DFT results

r²SCAN+rVV10//rev-vdW-DF2 run on MoO3 adsorbate on Mo(110) (remark: the same calculation in rev-vdW-DF2 missed its lab check; some starts fell apart, so it may be short-lived) finished: chemisorption or physisorption energy (negative if bound) = -6.71 eV, formation energy, ΔE_form, using solid Mo, H2O gas and H2 gas as references = -3.20 eV
ωB97M-V//r²SCAN+rVV10 run on MeOH adsorbed on Ge(100)-(2×1), with one OH and one H on each dimer, and every OH on the same side of the row, molecular adsorption, coverage 0.78 nm⁻² (remark: not checked against measurements) finished: E_slab+ads − E_slab − E_ads,free = -0.73 eV